First-principles data

Ga3AlP4 (gallium aluminum phosphide) (No. 156), lead replacing aluminum (site 1 of 2), 1 in 6 by mBEEF → calculated widest gap near the Fermi level 0.808 eV, calculated gap between filled and empty levels 0.000 eV
Mn2Li4Br7Cl (No. 44), middle pair by HSEsol → calculated widest gap near the Fermi level 4.330 eV, calculated gap between filled and empty levels 4.330 eV, net spin moment of the cell 20 μB, largest spin moment on one atom 4.652 μB